Simulation summary

## orthorhombic ordered Sc0.5In0.25Al0.25N (#25)
r2SCAN results
cell parameter a: 3.138 Å
b lattice parameter: 4.482 Å
length of lattice vector c: 12.57 Å

## cubic RuPd7 (#225), Ru-site Ni (NiRu), 1 in every 4 substituted
PBEsol results
DOS near EF (about ±0.4 eV): 1.625 states/eV per atom

## orthorhombic BaGa2Se4 (#66)
PBEsol results
computed bandgap energy: 1.75 eV

## Ca3Sn5 (Cmcm)
LDA results
remark: doubtful: it includes the strain energy of another functional's geometry
enthalpy of formation: -0.60 eV atom⁻¹

## Sc2HfN2 (R-3m), Y substituting for Sc, 1 in 14
PBEsol results
DOS near EF (about ±0.4 eV): 0.544 states/eV per atom

## trigonal Mg3Ru3Ga2B (#157), Ga-site In (InGa), 1 in every 6 substituted
BEEF-vdW results
DOS near EF (about ±0.4 eV): 0.567 states/eV per atom

## orthorhombic Mo3VTe8 (#25), Te-site Sb (Sb_Te) (site 2 of 4), 1 in every 16 substituted
HSE03 results
remark: doubtful
total spin magnetic moment of the cell: 1.768 μB
maximum local spin moment: 1.750 μB

## orthorhombic Sr2PtH6 (#64), neutral native H interstitial (H_i), supercell size: 36 atoms, reference: pure elements
PBEsol results
remark: doubtful: it relaxed to a cell whose proportions differ from the given one's by over 8%
defect formation energy: 1.01 eV

## monoclinic Ga3AlSiO8 (#8), O-site S (SO) (site 2 of 8), 1 in every 16 substituted
PBE0 results
computed largest energy gap near the Fermi level: 4.679 eV
computed energy gap between occupied and unoccupied states: 4.679 eV

## ordered GaSe0.5S0.5, freestanding sheet
sX-LDA results
valence band maximum below the vacuum level: 6.51 eV

## rhombohedral TiBi2FeO6 (#146), neutral Bi vacancy (VBi) (site 1 of 2), 30 atoms per supercell
r2SCAN0 results
computed largest energy gap near the Fermi level: 4.247 eV
computed energy gap between occupied and unoccupied states: 4.247 eV
total spin magnetic moment of the cell: 15 μB
maximum local spin moment: 4.230 μB

## PbO2, (010)-oriented film, thickness ≈ 15 Å
HSE12+SOC results
computed lowest direct band-gap energy E_dir: 1.435 eV

## triclinic PbBi3Fe3TiO12 (#1), neutral O vacancy (VO) (site 11 of 12), 40 atoms per supercell
N12-SX results
remark: not the ground state
computed largest energy gap near the Fermi level: 2.009 eV
computed energy gap between occupied and unoccupied states: 2.009 eV
total spin magnetic moment of the cell: 28 μB
maximum local spin moment: 4.053 μB

## K2C4N4IBr (C2/m)
SCAN results
remark: doubtful: it includes the strain energy of another functional's geometry
formation energy referenced to the C2/m phases of KC2N2I and KC2N2Br: 0.800 meV per atom

## tetragonal Na2AgCl3 (#139), (100) facet, 7.8 Å thick layer
HSE06 results
nearest-neighbor distance averaged over all atoms: 2.649 Å
z_max − z_min of the slab's atomic positions: 6.434 Å
minimum distance between any two atoms: 2.534 Å

## Ti3Ir2Zn3 (P-62m), neutral Zn interstitial, 24-atom cell
r2SCAN results
maximum change in position of a host atom: 0.258 Å

## monoclinic Fe4ZnGa (#12)
PBEsol results
volume: 11.7 Å^3/atom

## trigonal CsGeBiBr6 (#149), (11-20) facet, 14.5 Å thick layer
PBEsol results
surface energy per unit area: 0.13 J/m2

## PdNb2Se6 (C2/m), neutral Se vacancy (site 2 of 3), 27-atom cell
r2SCAN results
DOS near EF (about ±0.4 eV): 0.235 states/eV per atom

## orthorhombic Au9Cu2Ag (#65)
HSE06 results
volume: 16.7 Å^3/atom

## Tl3TiOF5 (P1), Nb substituting for Ti, 1 in 4
HSE06 results
computed largest energy gap near the Fermi level: 3.171 eV
computed energy gap between occupied and unoccupied states: 1.468 eV
total spin magnetic moment of the cell: 1 μB

## tetragonal Ta3Si (#82), (110) facet, 14.4 Å thick layer
r2SCAN results
nearest-neighbor distance averaged over all atoms: 2.593 Å
z_max − z_min of the slab's atomic positions: 12.58 Å
minimum distance between any two atoms: 2.545 Å

## BaCu2Si (R-3m), Li substituting for Cu, 1 in 16
r2SCAN+rVV10 results
DOS near EF (about ±0.4 eV): 0.400 states/eV per atom

## hexagonal CaSb (#194)
LDA+SOC results
computed bandgap energy: 0.00 eV